Computed values

* cubic Cu (copper) [Fm-3m, #225], substitutional W-F pair (both on Cu sites), 108-site supercell, 4.11 Å apart, on lattice sites 3.57 Å apart, sharing no host neighbours: RPBE on rescaled r2SCAN geometries (remark: the same calculation in r2SCAN missed its lab check on indium's pairs in Cu and Ag) binding energy (positive if they attract) -0.006 eV
* individual Hf atom on a free-standing 1H-MoS₂ membrane with a defect cut from its upper face by removing one Mo and three S atoms bonded to it: HSE06+rVV10 on r2SCAN+rVV10 geometries (remark: the same calculation in r2SCAN+rVV10 missed its lab check) binding energy (at its deepest site, against the free atom, positive if bound) 8.93 eV, energy relative to an adatom on the pristine sheet (at its deepest site) -6.30 eV
* Ta adatom on free-standing 1H-MoS₂ monolayer with a MoS_6 vacancy, one Mo removed with all six nearest S: rev-vdW-DF2 on r2SCAN+rVV10 geometries (remark: the same calculation in r2SCAN+rVV10 missed its lab check; the empty opening is metastable) binding energy (at its deepest site, against the free atom, positive if bound) 9.87 eV, energy relative to the free atom (at the transition state for passing through) -9.09 eV, energy relative to an adatom on the pristine sheet (at its deepest site) -6.70 eV, energy relative to an adatom on the pristine sheet (at the transition state for passing through) -5.92 eV
* one Ni atom on free-standing pristine monolayer 1T-TiS2: HSE06+rVV10 on r2SCAN+rVV10 geometries (remark: the same calculation in r2SCAN+rVV10 missed its lab check) binding energy (at its deepest site, against the free atom, positive if bound) 3.53 eV, energy relative to the free atom (at the transition state for passing through) -1.46 eV
* one Rh atom on free-standing monolayer 1H-MoTe2 with one Mo vacancy: HSE06+rVV10 on r2SCAN+rVV10 geometries (remark: the same calculation in r2SCAN+rVV10 missed its lab check) binding energy (at its deepest site, against the free atom, positive if bound) 8.39 eV, energy relative to the free atom (at the transition state for passing through) -3.75 eV, energy relative to an adatom on the pristine sheet (at its deepest site) -5.59 eV, energy relative to an adatom on the pristine sheet (at the transition state for passing through) -0.94 eV
* cubic Co (cobalt) [Fm-3m, #225], pair of oxygen interstitials, 108-site supercell, 4.30 Å apart, sharing no host neighbours, each O beside 6 Co, parallel moments: PBEsol on rescaled r2SCAN geometries (remark: not checked against measurements) binding energy (positive if they attract) -0.012 eV
* cubic Al (aluminum) [Fm-3m, #225], substitutional Cu-Ti pair (both on Al sites), 108-site supercell, 2.91 Å apart, on lattice sites 2.82 Å apart, sharing 4 host neighbours: PBEsol on rescaled r2SCAN geometries (remark: the same calculation in r2SCAN missed its lab check on indium's pairs in Cu and Ag; takes r2SCAN's k-mesh correction, which is too large for this functional; may not be converged with the k-mesh) binding energy (positive if they attract) -0.014 eV
* cubic Ir (iridium) [Fm-3m, #225], pair of carbon interstitials, 108-site supercell, 4.11 Å apart, sharing 1 host neighbour, each C beside 6 Ir: PBEsol on rescaled r2SCAN geometries (remark: not checked against measurements) binding energy (positive if they attract) -0.489 eV
* one gallium atom on an unsupported 1T-phase HfS₂ monolayer with one sulfur vacancy on the upper side: HSE06+rVV10 on r2SCAN+rVV10 geometries (remark: the same calculation in r2SCAN+rVV10 missed its lab check) binding energy (at its deepest site, against the free atom, positive if bound) 2.52 eV, energy relative to the free atom (at the transition state for passing through) 0.12 eV, energy relative to an adatom on the pristine sheet (at its deepest site) -0.32 eV, energy relative to an adatom on the pristine sheet (at the transition state for passing through) 2.33 eV
* lone Ti atom on a substrate-free pristine 1H-MoTe₂ single layer: RPBE on r2SCAN+rVV10 geometries (remark: the same calculation in r2SCAN+rVV10 missed its lab check) binding energy (at its deepest site, against the free atom, positive if bound) 3.98 eV, energy relative to the free atom (at the transition state for passing through) -0.88 eV
* 1T-TiS₂ monolayer, free-standing, with adjacent upper-face and lower-face S vacancies at minimum separation and one Ru atom: HSE06+rVV10 on r2SCAN+rVV10 geometries (remark: the same calculation in r2SCAN+rVV10 missed its lab check; includes a lasting relaxation of the sheet; the empty opening is metastable) binding energy (at its deepest site, against the free atom, positive if bound) 4.67 eV, energy relative to the free atom (at the transition state for passing through) -3.61 eV, energy relative to an adatom on the pristine sheet (at its deepest site) -0.17 eV, energy relative to an adatom on the pristine sheet (at the transition state for passing through) 0.89 eV
* single lead adatom on suspended monolayer HfS₂ (1T polytype) without defects: r2SCAN+rVV10 (remark: this method missed its lab check) binding energy (at its deepest site, against the free atom, positive if bound) 1.84 eV, energy relative to bulk Pb (at its deepest site) 1.26 eV
* one Sb atom on a free-standing graphene membrane with a H-terminated nanopore made by removing one six-membered ring, with 6 rim atoms bearing one H each: r2SCAN+rVV10 (remark: this method missed its lab check) binding energy (at its deepest site, against the free atom, positive if bound) 0.24 eV, energy relative to the free atom (at the transition state for passing through) 1.33 eV, energy relative to bulk Sb (at its deepest site) 2.55 eV, energy relative to bulk Sb (at the transition state for passing through) 4.12 eV, energy relative to an adatom on the pristine sheet (at its deepest site) -0.08 eV, energy relative to an adatom on the pristine sheet (at the transition state for passing through) 1.49 eV
* single Na atom on free-standing monolayer 1H-MoTe₂ with one Te of the top layer substituted by O: RPBE on r2SCAN+rVV10 geometries (remark: the same calculation in r2SCAN+rVV10 missed its lab check) binding energy (at its deepest site, against the free atom, positive if bound) 1.17 eV, energy relative to an adatom on the pristine sheet (at its deepest site) -0.64 eV
* one W atom on free-standing graphene with a trivacancy: r2SCAN+rVV10 (remark: this method missed its lab check) binding energy (at its deepest site, against the free atom, positive if bound) 9.79 eV, energy relative to bulk W (at its deepest site) -1.43 eV, energy relative to an adatom on the pristine sheet (at its deepest site) -9.20 eV
* CuAl2 [I4/mcm], Ti-H pair (Ti on Al's site and interstitial H), θ phase structure, 96-site supercell, 3.87 Å apart, sharing 1 host neighbour, H beside 2 Al: RPBE on rescaled r2SCAN geometries (remark: not checked against measurements; the interaction reaches far, so further shells and periodic images may matter) binding energy (positive if they attract) 0.102 eV
* cubic Mo (molybdenum) [Im-3m, #229], Ti_Mo–Ti_Mo defect pair, 108-site supercell: RPBE on rescaled r2SCAN geometries (remark: the same calculation in r2SCAN missed its lab check on indium's pairs in Cu and Ag) binding energy (of the most stable configuration found, positive if they attract) -0.019 eV
* single magnesium adatom on suspended monolayer TiS₂ (1T polytype) without defects: RPBE on r2SCAN+rVV10 geometries (remark: the same calculation in r2SCAN+rVV10 missed its lab check) binding energy (at its deepest site, against the free atom, positive if bound) 2.12 eV, energy relative to the free atom (at the transition state for passing through) 0.50 eV
* Cu single atom on pristine GaSe monolayer, free-standing: r2SCAN+rVV10 (remark: this method missed its lab check) binding energy (at its deepest site, against the free atom, positive if bound) 1.84 eV, energy relative to the free atom (at the transition state for passing through) -0.83 eV, energy relative to bulk Cu (at its deepest site) 2.30 eV, energy relative to bulk Cu (at the transition state for passing through) 3.31 eV
* one Zn atom on free-standing monolayer 1H-MoSe2 with a vacancy of one Mo and three of its Se neighbours (cut from the upper face): rev-vdW-DF2 on r2SCAN+rVV10 geometries (remark: the same calculation in r2SCAN+rVV10 missed its lab check) binding energy (at its deepest site, against the free atom, positive if bound) 1.33 eV, energy relative to the free atom (at the transition state for passing through) -1.12 eV, energy relative to an adatom on the pristine sheet (at its deepest site) -1.18 eV, energy relative to an adatom on the pristine sheet (at the transition state for passing through) -0.97 eV
* one tantalum atom on an unsupported 1T-phase ZrS₂ monolayer with one sulfur vacancy on the upper side: r2SCAN+rVV10 (remark: this method missed its lab check; a lower state that displaces an atom of the sheet isn't counted) binding energy (at its deepest site, against the free atom, positive if bound) 6.30 eV, energy relative to bulk Ta (at its deepest site) 2.01 eV, energy relative to an adatom on the pristine sheet (at its deepest site) -0.51 eV
* cubic NiAl (nickel monoaluminide) [Pm-3m, #221], pair of off-center substitutional O atoms on Ni sites, CsCl type structure, 108-site supercell: PBEsol on rescaled r2SCAN geometries (remark: not checked against measurements; may include binding to the vacancy beside O; the two sharing one site, which wasn't tried, may be lower; the interaction reaches far, so further shells and periodic images may matter) binding energy (of the most stable configuration found, positive if they attract) 1.196 eV
* single Ir atom on unsupported pristine trigonal-prismatic (1H) monolayer MoS₂ at 2% equibiaxial tensile strain: HSE06+rVV10 on r2SCAN+rVV10 geometries (remark: the same calculation in r2SCAN+rVV10 missed its lab check) binding energy (at its deepest site, against the free atom, positive if bound) 3.15 eV, energy relative to the free atom (at the transition state for passing through) -1.52 eV
* one ruthenium atom on an unsupported 1T-phase PtSe₂ monolayer with one selenium vacancy on the upper side: RPBE on r2SCAN+rVV10 geometries (remark: the same calculation in r2SCAN+rVV10 missed its lab check) binding energy (at its deepest site, against the free atom, positive if bound) 3.98 eV, energy relative to an adatom on the pristine sheet (at its deepest site) -1.39 eV
* one Co atom adsorbed on 6% biaxially tensile-strained free-standing pristine graphene: HSE06+rVV10 on r2SCAN+rVV10 geometries (remark: the same calculation in r2SCAN+rVV10 missed its lab check) binding energy (at its deepest site, against the free atom, positive if bound) 0.72 eV, energy relative to the free atom (at the transition state for passing through) 2.04 eV
* lone aluminum (Al) atom on free-standing monolayer h-BN with a six-atom vacancy cluster forming one ring: HSE06+rVV10 on r2SCAN+rVV10 geometries (remark: the same calculation in r2SCAN+rVV10 missed its lab check) binding energy (at its deepest site, against the free atom, positive if bound) 5.52 eV, energy relative to an adatom on the pristine sheet (at its deepest site) -5.20 eV
* one Rh adatom on freestanding monolayer h-BN with a single V_B, in-plane lattice expanded by 6% biaxially: RPBE on r2SCAN+rVV10 geometries (remark: the same calculation in r2SCAN+rVV10 missed its lab check) binding energy (at its deepest site, against the free atom, positive if bound) 7.94 eV, energy relative to the free atom (at the transition state for passing through) -6.73 eV, energy relative to an adatom on the pristine sheet (at its deepest site) -6.88 eV, energy relative to an adatom on the pristine sheet (at the transition state for passing through) -5.68 eV
* one Mo atom on free-standing pristine monolayer GaS: HSE06+rVV10 on r2SCAN+rVV10 geometries (remark: the same calculation in r2SCAN+rVV10 missed its lab check) binding energy (at its deepest site, against the free atom, positive if bound) 2.65 eV
* lone Cu atom on a substrate-free pristine 1H-MoS₂ single layer: rev-vdW-DF2 on r2SCAN+rVV10 geometries (remark: the same calculation in r2SCAN+rVV10 missed its lab check) binding energy (at its deepest site, against the free atom, positive if bound) 1.36 eV, energy relative to the free atom (at the transition state for passing through) 2.81 eV
* single Ni atom on free-standing monolayer 1H-MoSe₂ with one Se of the top layer substituted by O: r2SCAN+rVV10 (remark: this method missed its lab check) binding energy (at its deepest site, against the free atom, positive if bound) 2.85 eV, energy relative to bulk Ni (at its deepest site) 2.00 eV, energy relative to an adatom on the pristine sheet (at its deepest site) -0.01 eV
* one Nb atom on free-standing monolayer 1H-MoS2 with one S vacancy in the upper face: rev-vdW-DF2 on r2SCAN+rVV10 geometries (remark: the same calculation in r2SCAN+rVV10 missed its lab check) binding energy (at its deepest site, against the free atom, positive if bound) 5.92 eV, energy relative to the free atom (at the transition state for passing through) -1.74 eV, energy relative to an adatom on the pristine sheet (at its deepest site) -2.95 eV, energy relative to an adatom on the pristine sheet (at the transition state for passing through) 1.23 eV